Computed values

We ran DFT-HSE06 on Dy(HCO2)3 in R3m (remark: 4f levels left out) and found that its calculated minimum vertical gap between the valence and conduction bands is 5.86 eV. We ran DFT-r2SCAN on Ta4AuC2S in P-6m2, No. 187 and found that its Fermi-level density of states is 0.28 per eV per atom.